| formula | space group | system | functional | remark | result |
|---|---|---|---|---|---|
| Y2PtAu | P4/mmm | - | TM | - | E_form -0.92 eV/atom |
| Be4CdS5 | I-4m2 | - | LDA | - | V/N 15.5 Å³ per atom |
| B19 MoRh | - | +3% shear, axes [100] and [001] | PET-MAD-S 1.6 (machine-learned potential) | without LO-TO splitting | highest Γ-point phonon frequency 221 cm-1 |
| ordered Sn0.2Si0.3Ge0.5 | R3m | - | GFN1-xTB (tight binding) | without LO-TO splitting | highest Γ-point phonon frequency 348 cm-1 |
| GaIn3As2BiSb | Cm | - | HSE06 | - | theoretical band gap E_g 0.00 eV |
| Cd4ZnHgSe6 | Cm | - | r2SCAN | - | V/N 27.9 Å³ per atom |
| SrY2O4 | Cmcm | - | LDA | doubtful: it includes the strain energy of another functional's geometry | E_form -3.72 eV/atom |
| ZrRhPdAl | F-43m | - | LDA | - | E_form -0.87 eV/atom |